Simulation summary

At the PBE0 level, Cs2 S3 Sn1 in C2/m shows a magnetic moment per atom of 0.00 μB/atom.
At the r²SCAN+U level, lithium nickel borate in C2/c shows a magnetic moment per atom of 0.00 μB/atom.